Computed values

According to HSE06, tetragonal CeCuOSe (P4/nmm, tetragonal) has an atomic volume of 18 Å3/atom. According to TM, TiPb2O6 (P-31m) has an atomic volume of 13 Å3/atom. According to PET-OMat-S (machine-learned potential), tetragonal MgMoRu2 (P4/mmm, tetragonal) has an atomic volume of 15 Å3/atom. According to PET-MAD-S 1.6+D3(BJ) (machine-learned potential), monoclinic Cd5ZnSeS3Te2 (Cm, monoclinic) has an atomic volume of 27 Å3/atom. According to PBEsol, cubic Zr6ZnAg (Pm-3, cubic) has an atomic volume of 20 Å3/atom. At the LDA level, tetragonal MgBeHg2Te4 (I-42m, tetragonal) shows an atomic volume of 30 Å3/atom. At the PET-OMAD-S (machine-learned potential) level, rhombohedral GeSiC2 (R3m, rhombohedral) (uniaxial strain ε = -1% along [0001]) shows an atomic volume of 11 Å3/atom. According to MACE-MPA-0 (machine-learned potential), monoclinic LaLuTa2O8 (C2, monoclinic) has an atomic volume of 13 Å3/atom.